Within r²SCAN+rVV10, MeOH adsorbed on bare Si(111), with adatoms and rest atoms (2×2) (molecularly adsorbed at 0.65 per nm²) is found to have a surface deformation energy of 0.06 eV, an E_def(adsorbate) of 0.05 eV, an interaction energy between the deformed adsorbate and the deformed surface of -0.69 eV, a ΔE_c,nl on adsorption (nonlocal dispersion term) of -0.13 eV, a ZPE change on adsorption of 0.05 eV and a highest adsorbate harmonic frequency of 3706 cm^-1.